First-principles data

Compound & Space group & Case & Functional & Result \\
\hline
Mn$_2$FeGe$_3$ & Cmmm & neutral Ge$_{\mathrm{Fe}}$ center, 36-atom cell & r²SCAN & electronic density of states near the Fermi level (within about 0.4 eV) 0.469 states/eV per atom; spin polarisation near the Fermi level 0.69 %; total spin moment per cell 35.78 Bohr magnetons; maximum site-projected spin moment 2.611 Bohr magnetons \\
Pd$_2$NiAg$_3$Sn$_2$ & Pm & Li$_{\mathrm{Pd}}$ center (site 2 of 2), 1 in 8 & r²SCAN+SOC & electronic density of states near the Fermi level (within about 0.4 eV) 0.435 states/eV per atom \\
Ta$_4$W$_3$ & I4/mmm & neutral V$_{\mathrm{W}}$ center (next to 4 Ta and 4 W), 35-atom cell & HISS & electronic density of states near the Fermi level (within about 0.4 eV) 0.726 states/eV per atom \\
Ti$_4$Nb$_3$Pd & Pmmm & neutral V$_{\mathrm{Nb}}$ center (8-fold site), 32-atom cell & vdW-DF2 & electronic density of states near the Fermi level (within about 0.4 eV) 1.366 states/eV per atom \\
Sr$_2$Au$_6$Ge$_3$ & P31m & Ag$_{\mathrm{Au}}$ center (3-fold site), 1 in 18 & HSE & electronic density of states near the Fermi level (within about 0.4 eV) 0.340 states/eV per atom \\
omega-phase Ti & - & La$_{\mathrm{Ti}}$ center (14-fold site), 2.78% La & HSE03 & electronic density of states near the Fermi level (within about 0.4 eV) 0.816 states/eV per atom \\
WAl$_5$ & P6$_3$22 & - & LDA & electronic density of states near the Fermi level (within about 0.4 eV) 0.176 states/eV per atom \\
Ti$_4$Fe$_3$Ni & Pmmm & Ta$_{\mathrm{Ti}}$ center (next to 8 Fe), 1 in 16 & r²SCAN & electronic density of states near the Fermi level (within about 0.4 eV) 0.755 states/eV per atom \\
La$_2$Pt$_4$InSi$_3$ & P-4m2 & neutral In$_{\mathrm{Pt}}$ center (site 2 of 3), 30-atom cell & r²SCAN & electronic density of states near the Fermi level (within about 0.4 eV) 0.452 states/eV per atom \\
Zr$_3$Pt$_4$ & R-3 & Pd$_{\mathrm{Pt}}$ center (site 1 of 3), 1 in 16 & GGA-PBEsol & electronic density of states near the Fermi level (within about 0.4 eV) 0.650 states/eV per atom \\
Ir3NiSi2 & Pmc21 & - & r²SCAN+rVV10+SOC & electronic density of states near the Fermi level (within about 0.4 eV) 0.547 states/eV per atom \\
Zr3Ni4Si4 & Immm & neutral Si interstitial, 33-atom cell & HISS & electronic density of states near the Fermi level (within about 0.4 eV) 0.270 states/eV per atom \\
CaAg$_2$SnGe & Cmcm & - & r²SCAN & electronic density of states near the Fermi level (within about 0.4 eV) 0.332 states/eV per atom; enthalpy of mixing ΔH$_{mix}$ from the I4/mmm end members CaAg$_2$Ge$_2$ and CaAg$_2$Sn$_2$ 12.85 meV/atom \\
VSn3S8 & R-3m & neutral Cu interstitial, 24-atom cell & HSE & electronic density of states near the Fermi level (within about 0.4 eV) 0.364 states/eV per atom; spin polarisation near the Fermi level 45.42 %; total spin moment per cell 3.003 Bohr magnetons; maximum site-projected spin moment 1.762 Bohr magnetons \\
ordered ZrNb$_{1.5}$Ta$_{0.5}$Ge$_2$ & Pm & - & LDA & electronic density of states near the Fermi level (within about 0.4 eV) 0.413 states/eV per atom \\
Zr$_2$Ag$_2$In$_3$Sn & Fmmm & - & HSE & electronic density of states near the Fermi level (within about 0.4 eV) 0.293 states/eV per atom; shear modulus (VRH average) 48.89 GPa; Young's modulus E in the Hill approximation 125.2 GPa; enthalpy of mixing ΔH$_{mix}$ from the P4/mmm end members ZrAgIn$_2$ and ZrAgSn$_2$ -24.98 meV/atom; ν$_H$ 0.281; polycrystalline longitudinal sound velocity 4.323 km s⁻¹ \\
Zr$_4$C$_3$O & Cmmm & - & SCAN+rVV10 & electronic density of states near the Fermi level (within about 0.4 eV) 0.243 states/eV per atom \\
K3ZrTa2O9 & P-3m1 & neutral O interstitial, 45-atom cell & HSE & electronic density of states near the Fermi level (within about 0.4 eV) 0.375 states/eV per atom \\
HfWZn$_4$ & F-43m & neutral Hf$_{\mathrm{Zn}}$ center, 24-atom cell & LDA & electronic density of states near the Fermi level (within about 0.4 eV) 0.591 states/eV per atom \\
Pt$_9$Sn$_2$Bi & P4/mmm & neutral V$_{\mathrm{Sn}}$ center, 24-atom cell & HSE & electronic density of states near the Fermi level (within about 0.4 eV) 0.405 states/eV per atom \\
AuAg$_{12}$Sn$_3$ & Amm2 & neutral V$_{\mathrm{Ag}}$ center (site 6 of 7), 32-atom cell & HSE & electronic density of states near the Fermi level (within about 0.4 eV) 0.257 states/eV per atom \\
TaNbCAs & P-6m2 & Bi substituting for As (next to 6 Nb), 1 in 8 & HSE12s & electronic density of states near the Fermi level (within about 0.4 eV) 0.294 states/eV per atom \\
SrAg$_4$In$_8$ & C2/m & - & r²SCAN+SOC & electronic density of states near the Fermi level (within about 0.4 eV) 0.311 states/eV per atom \\
ScMn$_6$Sn$_6$ & P6/mmm & Sb$_{\mathrm{Sn}}$ center (site 3 of 3), 1 in 18 & r²SCAN & electronic density of states near the Fermi level (within about 0.4 eV) 0.685 states/eV per atom; spin polarisation near the Fermi level -42.42 %; maximum site-projected spin moment 3.677 Bohr magnetons \\